Calculated properties

Calculations on a hydrogen interstitial in Ba₂SiTe₄ [P2₁/m] with r2SCAN+rVV10, against HSE06's band edges yield a deepest defect transition level, from the nearer of the VBM and CBM of 0.88 eV, a donor level below the CBM of 0.88 eV, an acceptor level position above E_v of 0.89 eV and an E_f(H_i⁺, E_F = E_VBM) of 0.75 eV. With r2SCAN+rVV10, against HSE06's band edges, we obtain for an iron interstitial in W₂NCl₉ [P2₁/c] a deepest defect transition level, from the nearer of the VBM and CBM of 0.88 eV. With r2SCAN+rVV10, against HSE06's band edges, we obtain for a manganese interstitial in AgCd₂AlTe₄ [I-42m] a deepest defect transition level, from the nearer of the VBM and CBM of 0.41 eV. Calculations on interstitial Ni in Bi3O2S3 [I4/mmm] with r2SCAN+rVV10, against HSE06's band edges yield a deepest defect transition level, from the nearer of the VBM and CBM of 0.20 eV.